DFT results

Compound & Space group & Method & Remark & Highest zone-center phonon [cm⁻¹] \\
\hline
Pt2Pd2Sn & C2/m & PBEsol & without LO-TO splitting & 189 \\
LaYGe$_3$ & Cmcm, no. 63 & PET-MAD-S 1.6 (machine-learned potential) & without LO-TO splitting & 209 \\